In4GaAs2Sb3 in Cm, neutral In vacancy (site 4 of 4), 30-atom cell, from the pure elements
functional: r²SCAN
remark: doubtful
formation enthalpy: 2.44 eV

AlIn3P2As2 in Pm, neutral Al-on-In antisite (site 3 of 3), 32-atom cell, from the pure elements
functional: PBEsol
formation enthalpy: -0.54 eV